crystal; space group; system; functional; remark; result
InF3(01-12); -; "ligand transfer F* + AlCl(CH3)2 → Cl* + AlF(CH3)2, which hands Cl to a top In atom (originally bonded to 6 F; already with 2 Cl in place of as many F), A = 1.17 nm² per surface cell"; RPBE//r²SCAN+rVV10; "not checked against measurements; the ligand ends on another atom"; ΔEr from isolated reactants to desorbed products -0.04 eV
hydroxylated m-ZrO2(-111) at a bridging OH coverage of 4.5 nm⁻²; -; C atom (bonded to 2 H, N and C) of intact adsorbed (3-aminopropyl)triethoxysilane, adsorbate coverage of 0.75 per nm²; PBEsol ΔSCF on r²SCAN+rVV10 geometries; "its lab check passed, but had no case like this; a bond of the surface opens"; C 1s binding energy (referenced to the vacuum level of the adsorbate-free surface, calibrated to one measured line) 290.55 eV
ZrB2; P6/mmm, No. 191; V_B–Cl complex, Cl coordinated by 3 B and 6 Zr, vacancy formation energy included, Cl from HCl releasing H2, removed B referenced to elemental B; r²SCAN+rVV10 on rescaled r²SCAN geometries; not checked against measurements; "dissolution energy neglecting zero-point vibrations 8.65 eV; dissolution energy with r2SCAN zero-point correction 8.65 eV"
Zn2SnO4 (P4122) with 3.12% of the Zn atoms replaced by Al (7.7×10²⁰ cm⁻³); -; neutral dopants periodically arranged on sites with 6-fold oxygen coordination, undoped lattice constants from r2SCAN, SOC omitted; r²SCAN; not checked against measurements; "shift of the valence band maximum on doping, referenced to the host atomic cores -0.017 eV; spectral weight retained by the valence band edge 90 %; Al share of the VB edge 0.0 %; doping-induced conduction band edge shift (aligned at the host cores) -0.048 eV; retained spectral weight at the conduction band minimum (CBM) 100 %; Al contribution to the conduction band minimum 0.5 %"
wurtzite GaN; P63mc; Si on N's site, neutral, 1 unpaired electron, averaged over directions; r²SCAN + T-matrix and Boltzmann transport; "this method missed its lab check; leaves out scattering by the defect's spin or reorientation; the change in the bonds probably reaches beyond the atoms calculated"; "threshold defect concentration (10% decrease in lattice thermal conductivity κ_lat, 300 K) 2.7e+18 per cm³; threshold defect concentration (50% decrease in lattice thermal conductivity κ_lat, 300 K) 3.7e+19 per cm³"
amorphous In-Ga-Zn-O (In:Ga:Zn = 1:3:2); -; "O atom (bonded to 1 In, 1 Ga and 1 Zn; to 1 In, 2 Ga and 1 Zn without the defect; 2.73 Å from the defect) at an O vacancy with one H 2.6 Å away (charge -1; as H on metal; the missing O was bonded to 1 Ga and 3 Zn; the metals nearest to the vacant site are Ga at 1.5 Å, Zn at 1.7 Å, Zn at 1.8 Å, Zn at 3.0 Å and Ga at 3.3 Å)"; HSE06 on r²SCAN geometries; "such values missed their lab check; a learned potential made the glass; metals trap two of the electrons, and in HSE06 such forms are almost never as stable as charge +1; the sign means little, as η is near 1"; ¹⁷O QCC (C_Q) -1.43 MHz
AlN; -; Ca substituting for Al adjacent to Ge substituting for Al, most stable geometry for each charge state; DD-r²SCAN; not checked against measurements; "lowest eigenvalue of the elastic dipole tensor in charge state 0 (positive for lattice expansion) 14.4 eV; middle principal value of the elastic dipole tensor Pij at q = 0 (positive = expands the crystal) 18.2 eV; largest principal value of the elastic dipole tensor in charge state 0 (positive for lattice expansion) 19.9 eV"
restructured C54 TiSi2(001) with 7.7 S nm⁻² adsorbed on the initially bare surface; -; removal of one surface atom as Ti(g), A = 1.57 nm² per surface cell; r²SCAN+rVV10; "not checked against measurements; a rebuilt layer, which a real surface needn't reach; an upper bound"; E_removal (easiest site found, any ligands from the surface) 6.87 eV